Sn2CdHgLi4S8 [P-4, no. 81] by r2SCAN+rVV10 => elastic shear modulus 16 GPa, E 42 GPa
SnAl7Ga2Mn8 [P4/nmm, no. 129], transition: Néel by r2SCAN => retention of local moment size upon spin disordering 102 %
AcPb2Br2F5(010) surface [C2/m, no. 12] by r2SCAN+rVV10 => ionization potential (IP) 7.4 eV
Y2Si2O7 [C2] by PBEsol => E_f -3.2 eV/atom
TiRu3Ga3 [Cmcm] by r2SCAN => cell volume per atom 14 A^3/atom
Ta2Co3Al [P63/mmc], (20-21) surface by r2SCAN => E_surf 2.8 J m⁻²
Sn3Zr5N [P6_3/mcm, no. 193] by r2SCAN => E_f -1.0 eV/atom
WNb20K4O55 [P4/m, no. 83] by r2SCAN => theoretical density 3.78 g/cm^3, formation energy with respect to competing phases 70 meV atom⁻¹, cohesive energy per atom 6.48 eV/atom
InZn5Te6 [P3m1, no. 156] by r2SCAN => calculated energy gap 0.1 eV
K2NiF4-type Ca2GeO4 [I4/mmm] by HSE06 => calculated energy gap 5.2 eV
ottemannite Sn2S3 [Pnma] by r2SCAN+rVV10 => net magnetic moment μ 0.0 Bohr magnetons per atom
HfNa2Te3(10-1) surface [C2/m, no. 12], slab: large by the study of adsorption in HSE06 (starting from r2SCAN+rVV10's structures) => HSE06 adsorption energy of CO -0.68 eV
RuPtSrKO6 [P2_1/m, no. 11] by HSE06 => calculated energy gap 2.3 eV
Ti15AlO32 [C2, no. 5] by r2SCAN+U (remark: the magnetic order is undecided) => net magnetic moment μ 0.0 Bohr magnetons per atom
In2PdRh [Fm-3m, no. 225] by r2SCAN+rVV10 => E_f -0.5 eV/atom
SnLa2CaO6 [R-3, no. 148] by r2SCAN => bulk modulus B0 111 GPa
BaZnBe2O4 [P-62c] by r2SCAN => E_f -2.6 eV/atom
Hf2ZnO5 [Cmcm, no. 63] by HSE06 => calculated energy gap 5.7 eV
AcRhSi3 [C2/m], (001) surface, another cut by r2SCAN => E_surf 1.2 J m⁻²
Pd2CaAs2 [Pccn, no. 56] by r2SCAN => elastic shear modulus 32 GPa, E 86 GPa
Co3Ru3In2Al4 [P4/mmm], (001) surface by RPBE (remark: on the first side of (001), O next to Co and In, H to Co and Ru) => RPBE activation energy for H2O dissociation from the gas phase 0.87 eV, ETS for H2O dissociation in RPBE 0.87 eV, final-state energy EFS for H2O dissociation (adjacent fragments, RPBE) -0.27 eV
Sn4Zr5 [P6_3/mcm, no. 193] by r2SCAN => Wulff shape elongation 1, flatness of the equilibrium crystal shape 1.09, percentage of total facet area from the dominant form in the equilibrium morphology 51 %, area-weighted mean surface energy from the Wulff construction 1.42 J m⁻², E_form (5 nm NP) -0.399 eV/atom, ECS sphericity 0.95
Na2TeO4 [Pbam], (101) surface by r2SCAN => E_surf 0.6 J m⁻²
Sc4LaO6(013) surface [Cmcm, no. 63] by r2SCAN => vacuum work function 3.1 eV